formula & symmetry & theory & EPC constant λ & measured \\
\hline
cubic Ti$_6$PtGe & Pm-3, no. 200 & linear response in PBEsol & 0.58 & - \\
delta-titanium(III) nitride & - & linear response in PBEsol & 0.66 & - \\
delta′-NbN & P63/mmc & linear response in PBEsol & 0.19 & NbN (phase not stated): electron–phonon coupling constant 0.95 (femtosecond pump-probe reflectivity) \\
hexagonal NaPt$_3$B & P6/mmm, no. 191 & linear response in PBEsol & 0.21 & - \\
tetragonal ScNi$_2$P$_2$ & I4/mmm, no. 139 & linear response in PBEsol & 0.23 & - \\